Computed values

formula; theory; result
In0.375Ga0.625P/AlAs0.25P0.75 on GaAs(001); HSE06 + SOC; "conduction-band edge of AlAs0.25P0.75 above that of In0.375Ga0.625P -0.438 eV; valence-band edge of In0.375Ga0.625P above that of AlAs0.25P0.75 0.357 eV; computed Eg(In0.375Ga0.625P) 1.95 eV; computed Eg(AlAs0.25P0.75) 1.87 eV"
interface of SiGe (Ge content 50%) with SiGe (Ge content 37.5%) on a (001) Si0.25Ge0.75 substrate; HSE06 + SOC; "conduction-band edge of Si0.625Ge0.375 above that of Si0.5Ge0.5 -0.123 eV; valence-band edge of Si0.5Ge0.5 above that of Si0.625Ge0.375 0.0625 eV; computed Eg(Si0.5Ge0.5) 0.826 eV; computed Eg(Si0.625Ge0.375) 0.765 eV"
AlSb/InAs0.75Sb0.25 on InAs0.8125Sb0.1875(110); HSE06 + SOC; "conduction-band edge of InAs0.75Sb0.25 above that of AlSb -1.40 eV; valence-band edge of AlSb above that of InAs0.75Sb0.25 -0.0772 eV; computed Eg(AlSb) 1.54 eV; computed Eg(InAs0.75Sb0.25) 0.0629 eV"
β-AlGaO3/β-Al0.5Ga1.5O3 on β-Al0.5Ga1.5O3(−201); a dielectric-dependent hybrid + SOC; "conduction-band edge of β-Al0.5Ga1.5O3 above that of β-AlGaO3 -0.506 eV; computed Eg(β-AlGaO3) 6.23 eV; computed Eg(β-Al0.5Ga1.5O3) 5.55 eV"